## Pt3Rh in #221
r²SCAN results
remark: doubtful
N(E) within ~0.2 eV of EF: 1.743 states/eV per atom
⟨vF⟩: 3.190 10⁵ m/s